freestanding Hf0.5Zr0.5O2 membrane with (100) faces and 6 cation layers, derived from the antipolar orthorhombic Pbca polymorph, +3% equibiaxial strain, adsorbate-free, plane-by-plane Hf/Zr alternation, hkl relative to a 10.0 × 5.2 × 5.1 Å cell | r2SCAN+rVV10 (remark: not checked against measurements; the k-mesh can miss a band edge) | E_vac − E_CBM(bulk) averaged over both faces 3.65 eV